First-principles data

CHC(O)O* → CO2* + CH* on Rh(111); optB88-vdW//rev-vdW-DF2 (remark: not checked against measurements); reaction energy with each species adsorbed separately -0.70 eV
the reaction SiH2I2* → SiHI2* + H* on Ru/Si-terminated CsCl-type RuSi(110); RPBE//rev-vdW-DF2 (remark: not checked against measurements); reaction energy with each species adsorbed separately -0.22 eV
H transfer from adsorbed CH2NCH2 to the Mo/Si-terminated tetragonal MoSi2(110) surface to give CH2NCH* and H*; RPBE//rev-vdW-DF2 (remark: not checked against measurements); reaction energy with each species adsorbed separately 0.19 eV
reaction Mo(acac)* + O* → Mo(CH3C(O)CHC(CH2)O)* + OH* on Mo(111), acac: acetylacetonate; r²SCAN+rVV10//rev-vdW-DF2 (remark: this method puts whole depositions too far uphill); reaction energy with each species adsorbed separately -0.07 eV
bond scission in MoO(NH2)Cl* to give MoOCl* and NH2* on a β-Mo2N(001) slab terminated by Mo and N atoms; optB88-vdW//rev-vdW-DF2 (remark: this method puts whole depositions too far uphill); reaction energy with each species adsorbed separately 0.01 eV
the reaction CH3C(CH2)OH* → CH3C(CH)OH* + H* on Si-terminated MnP-type RhSi(011) (axes b < a < c); r²SCAN+rVV10//rev-vdW-DF2 (remark: not checked against measurements); reaction energy with each species adsorbed separately 0.01 eV
CH3CCHCCH2_ads → CH2CCHCCH2_ads + H_ads on aluminum-terminated theta-phase CuAl2(001); RPBE//rev-vdW-DF2 (remark: not checked against measurements); reaction energy with each species adsorbed separately 0.72 eV
BN_ads → B_ads + N_ads on tetragonal-phase WSi2(112), Si-terminated; RPBE//rev-vdW-DF2 (remark: not checked against measurements; the surface itself rearranges; an adsorbed atom has sunk below the surface); reaction energy with each species adsorbed separately 0.02 eV
CH3N(CH3)CH2C(CH3)O* dissociation to CH3N(CH3)CH2C(CH2)O* + H* at the (111) surface of copper; optB88-vdW//rev-vdW-DF2 (remark: not checked against measurements); reaction energy with each species adsorbed separately 0.30 eV
hydroxylated monoclinic HfO2(001) with a bridging OH coverage of 7.6 per nm², etch step *Hf + *OH + HF(g) + H2O(g) → *Hf-F + H2O(g) + H2O(g) (HF turning OH into H2O, with H2O as the proton's relay), simulation cell with a 1.06 nm² cross-section parallel to the surface; r²SCAN+rVV10 (remark: not checked against measurements; other bonds change too); energy of the separated products relative to the separated reactants, at the most favourable site found -0.47 eV
amorphous SiO2 with 4.1 OH/nm², reaction [C2H3O2]* + Ru(chd)(CO)3 → [C2H3O2]Ru(chd)(CO)2* + CO (Ru(chd)(CO)3 = tricarbonyl(1,3-cyclohexadiene)ruthenium) at a full inhibitor layer of acetic acid (bound by AcOH + OH* → C2H3O2* + H2O; 3.4 per nm²), less one molecule per cell,, cell footprint 1.45 nm²; r²SCAN+rVV10 (remark: not checked against measurements; one patch of a glass that a learned potential made; the slab has a lower form); energy of the adsorbed products relative to the separated reactants 0.69 eV; ΔE, separated reactants → separated products 0.91 eV
Si(001)-(2×1), bare except at the reaction site, reaction CH2* → CH* + H* (decomposition of an adsorbed fragment; the group's H moves to a surface Si atom that is bonded to its site) bridging neighbouring atoms of two dimers in one row (Si and Si), cell cross-section 2.36 nm² parallel to the surface; rev-vdW-DF2//r²SCAN+rVV10 (remark: not checked against measurements); E_rxn to the product, at the best site located -0.18 eV
the reaction Al(CH3CH(CH2)CH3)I2* → Al(CH3CH(CH2)CH3)I* + I* on Al-terminated Al3Ta(110); RPBE//rev-vdW-DF2 (remark: this method puts whole depositions too far uphill); reaction energy with each species adsorbed separately 0.02 eV
amorphous Ta2O5 with 4.7 OH per nm², reaction [C4H9O3P]H* + Ru(EtCp)2 → [C4H9O3P]Ru(EtCp)* + EtCpH (Ru(EtCp)2 = bis(ethylcyclopentadienyl)ruthenium) at a full inhibitor layer of butylphosphonic acid (bound by BuPO3H2 + OH* → PC4H10O3* + H2O; 4.7 per nm²), less one molecule per cell,, 1.27 nm² cell; ωB97M-V//r²SCAN+rVV10 (remark: not checked against measurements; one patch of a glass that a learned potential made; the reference layer relaxed to a lower form; the separated products may be too high; the slab has a lower form); ΔE, separated reactants → separated products 1.86 eV
NH2/NH-terminated amorphous Si3N4 (4.3 NH2/nm², 4.3 NH/nm²), reaction [C5H7O2]* + HfCl4 → Cl* + [C5H7O2]HfCl3 at a full inhibitor layer of acetylacetone (enol) (bound by Hacac + NH2* → C5H7O2* + NH3; 3.4 per nm²), less one molecule per cell,, cell footprint 1.16 nm²; HSE06-D3(BJ)//r²SCAN+rVV10 (remark: not checked against measurements; its edge-sharing tetrahedra may be unusually reactive; one patch of a glass that a learned potential made; the slab has a lower form); energy of the adsorbed products relative to the separated reactants -0.38 eV
H-covered Ge(001)-2×1, with one As atom as the first atom's partner in its dimer, reaction H* + H* → H2(g) (recombinative desorption) at neighbouring atoms of two dimers in one row (Ge-H and Ge-H), no H on As, 2.56 nm² cell; HSE06-D3(BJ)//r²SCAN+rVV10 (remark: not checked against measurements); net reaction energy to the desorbed, separated products 1.56 eV; energy of reaction to the adsorbed products (desorption not included) 1.46 eV; desorption energy of the volatile product 0.10 eV